Q: What does HSEsol give for a (110) slab of NaAgO [F-43m, no. 216] (t_film = 4.0 Å)?
A: The ionization potential (IP) is 5.72 eV.

Q: What does DFT (PBE) give for KHg2 [Imma]?
A: The formation enthalpy is -0.28 eV per atom.
Experiment gives it a formation enthalpy of -18.5 kcal/mol (orthorhombic, 298 K).